Computed values

NaCl-type InP, v_In^{×}, 32-atom simulation cell / GGA-PBEsol (remark: doubtful) / N(E) within ~0.4 eV of E_F: 0.525 states/eV per atom
PtCuAl4 in R-3m, Cd substituting for Al (4-fold site), 1 in 16 / GGA-PBEsol / N(E) within ~0.4 eV of E_F: 0.350 states/eV per atom
PtPb4 intermetallic in Ccce, no. 68 / LDA (remark: doubtful) / N(E) within ~0.4 eV of E_F: 0.496 states/eV per atom
YFe3 intermetallic in R-3m, no. 166, Co_Fe (site 1 of 3), 11.1% Co-doped / GGA-PBEsol / N(E) within ~0.4 eV of E_F: 1.043 states/eV per atom / spin polarisation in the vicinity of the Fermi level: -16.11 % / net μ_spin per cell: 14.86 μ_B / largest single-site spin moment (m_max): 2.122 μ_B